formula, space group, case, functional, mean atomic volume [Å³/atom]
Ta3WS6, R3, +0.8% axial strain in the [11-20] direction, PET-MAD-S 1.6 (machine-learned potential), 17.5